r2SCAN+rVV10 gives W(CO)6 adsorbed on Si0.5Ge0.5(100)-(2×1), with one H on each dimer atom (coverage 0.82 per nm², intact) (remark: one random arrangement of the alloy) a shortest nonbonded distance from W of the adsorbed species to H of the substrate surface of 3.51 Å.